Calculated properties

| compound | space group | case | functional | result |
|---|---|---|---|---|
| Ga₃Al₂AsN₂P₂ | Cm, #8 | - | PET-OMAD-S (machine-learned potential) | shear modulus (Hill average) 56.46 GPa; Young's modulus (Hill average) 143.5 GPa; Poisson's ratio (Hill average) 0.271; Vickers hardness (empirical estimate) 8.525 GPa; longitudinal speed of sound in a polycrystal 6.427 km/s; transverse speed of sound in a polycrystal 3.602 km/s |
| Cs₂NaGaCl₆ | Fm-3m, #225 | - | evGW0@r2SCAN | calculated smallest direct gap 6.119 eV |
| LiYAuTl | F-43m | - | LDA | volume 19.1 Å³ per atom |
| Mg₄Cu₄Sn₃Sb | P-43m, #215 | - | PET-OMAD-S (machine-learned potential) | energy of formation -0.22 eV per atom |
| Ti₅TaIr₂ | P-4m2, #115 | - | r2SCAN | lattice constant a 5.024 Å; lattice constant c 5.009 Å; density 10.57 g/cm³; mean distance to the nearest neighbour 2.578 Å |
| CuAl₇ | P-1, #2 | - | TM | calculated band gap 0.00 eV |
| Rb₂NaLiTe₂ | P-4m2, #115 | - | PBEsol | volume 34.0 Å³ per atom |
| ScAgTe2 | P-421m | - | HSE06 | calculated smallest direct gap 1.080 eV |
| ScAl2Si2 | P-3m1 | - | vdW-DF-cx | density of states within about 0.2 eV of the Fermi level 0.368 states/eV per atom |
| AlPbO₃ | P-31m, #162 | - | MACE-MPA-0 (machine-learned potential) | lowest optical phonon at the zone centre (negative if imaginary) -86.61 cm⁻¹ |
| Hf₂TiSe₄S₂ | P-1, #2 | - | r2SCAN+D3(BJ) | mean distance from S to its 3 nearest neighbours 2.500 Å |
| ZrMoSe₂Te₂ | P3m1, #156 | - | rVV10 | bulk modulus 36 GPa |
| Ta₄Mo₃Pt | Pmmm, #47 | - | r2SCAN | volume 16.6 Å³ per atom |
| Cd3HgTl4Cl4 | I-42m | - | r2SCAN | volume 29.7 Å³ per atom |
| NaGaSe2 | P-3m1 | - | HSE06 | energy of formation -0.84 eV per atom |
| Cs₄TlI₄Cl | I4, #79 | [100] axis strained uniaxially by -1.6% | PET-OMAD-S (machine-learned potential) | energy relative to the unstrained cell 0.571 meV/atom; uniaxial stress, positive in tension -0.232 GPa |
| Hf₃TaN₄ | P-6m2, #187 | - | HSE12s | volume 11.2 Å³ per atom |
| NaRhS2 | R-3m | - | PET-MAD-S 1.6 (machine-learned potential) | energy of formation -0.97 eV per atom |
| 4H-ZnS | - | ε_biax = +2.4% in the (0001) plane | PET-OMat-S (machine-learned potential) | energy relative to the unstrained cell 10.35 meV/atom; mean in-plane stress, positive in tension 3.276 GPa |
| Ga₃AlSeTe₃S₂ | Cm, #8 | - | PBEsol | density of states within about 0.4 eV of the Fermi level 0.092 states/eV per atom; energy of mixing from Ga3AlSeTe5 and Ga3AlSeS5 in the Cm structure 49.11 meV/atom |
| BaAu2P4 | I4/mmm | - | HSE06 | density of states within about 0.2 eV of the Fermi level 0.256 states/eV per atom |
| Cd2ZnO3 | Cc | - | r2SCAN | density 6.412 g/cm³; mean distance to the nearest neighbour 2.043 Å; lattice constant a 5.964 Å; lattice constant b 10.46 Å; lattice constant c 5.914 Å; β of the conventional cell 108.3 ° |
| Ti₄PN₂S | P-6m2, #187 | - | optB88-vdW | density of states within about 0.2 eV of the Fermi level 0.409 states/eV per atom |
| BaZn₂Al₂ | P4/mmm, #123 | - | r2SCAN | resistivity at 300 K 23.7 μΩ cm |